Computed values

1. surface-hydroxylated m-HfO2(-111) (2.3 OH_t and 2.3 OH_br per nm²), C atom (bonded to 3 H and Al; C-Al 1.98 Å) of intact adsorbed AlMe2Cl, surface concentration Γ = 0.76 nm⁻²: HSE06 ΔSCF on r2SCAN+rVV10 geometries (remark: not checked against measurements) C 1s BE shift from the vapor-phase Me2AlCl value for C with bonds to 3 H and Al -1.56 eV
2. bare Ir(111), reaction SiH3(NiPr2) → SiH3* + NiPr2* (dissociative adsorption), 1.02 nm² cell: r2SCAN+rVV10 (remark: a structure isn't fully relaxed; crowded by its periodic images; other bonds change too) zero-point vibrational contribution to the energy of reaction, with the separated reactants as the zero of energy and the product as the final state -0.13 eV
3. the reaction CH3F* → CH3* + F* on Co/Si-terminated CoSi(100): optB88-vdW//rev-vdW-DF2 (remark: not checked against measurements) ΔE_rxn (species adsorbed separately) -1.72 eV
4. an isolated pair of neutral Ca and Ta atoms, lowest electronic state found, head-on collision, by centre-of-mass energy: scalar-relativistic r2SCAN (remark: not checked against measurements) classical turning point at 300 eV 0.839 angstrom, classical turning point at 1000 eV 0.608 angstrom, classical turning point at 3000 eV 0.4331 angstrom